First-principles data

MgZrSb [I4/mmm]; r2SCAN; mean atomic volume: 23.5 Å³ per atom
β-PtO2 [Pnnm]; r2SCAN+U; calculated lowest direct bandgap: 1.09 eV
barium vanadium oxide BaV₄O₁₁ [Cmc2₁], (110) surface plane; r2SCAN+U; VBM depth below vacuum: 8.57 eV
Y₂O₂(O₂) [C2/m]; HSE06; lattice contribution to the thermal conductivity at 300 K, maximum over all directions (Boltzmann transport, HSE06): 17.86 W/m-K
CuBe2GaSe4 [I-4]; r2SCAN+rVV10; mean atomic volume: 19.1 Å³ per atom
CS₂ (carbon disulfide) [Cmce], (001) surface plane; r2SCAN+rVV10; surface energy: 0.10 J/m^2
Zr-Al compound Zr₅Al₃ [P3̄m1]; r2SCAN; shear modulus G: 57 GPa; modulus of elasticity in tension: 146 GPa
Zn₂SnAs₂I₂ [P4̄m2], temperature: 300; Boltzmann equation in PET-MAD, on a structure that the potential relaxed and DFT didn't; direction-averaged lattice thermal conductivity at 300 K from the phonon BTE with a machine-learning interatomic potential: 4.86 W/m-K; maximum directional lattice thermal conductivity κ_lat at T = 300 K (BTE with MLIP force constants): 7.09 W/m-K; lowest directional lattice thermal conductivity at 300 K from the Boltzmann transport equation with a machine-learning interatomic potential: 0.41 W/m-K; MLIP-based Boltzmann-transport lattice thermal conductivity anisotropy (highest/lowest direction) at 300 K: 17.44; isotopically pure mean κL at 300 K (MLIP, BTE): 4.91 W/m-K; average phonon linewidth-to-frequency ratio at 300 K from the Boltzmann transport equation with a machine-learned interatomic potential: 1.25 %
AtI (astatine iodide) [Cmc2₁]; r2SCAN+D4; ρ: 5.61 g/cc; ΔE vs. competing phases: 107 meV atom⁻¹
PbGe₂O₆(303̄2) surface [P321]; r2SCAN; surface energy: 1.26 J/m^2
Hf₂TiRhIr₂BiSb₂ [I4̄m2]; r2SCAN; mean atomic volume: 20.6 Å³ per atom
CrB-type calcium monosilicide; PBEsol; shear modulus G: 41 GPa; modulus of elasticity in tension: 98 GPa